When Co₂Pd₂Ni₅ (C2/m) is calculated with r2SCAN (remark: without LO-TO splitting), the top optical phonon is 263 cm⁻¹.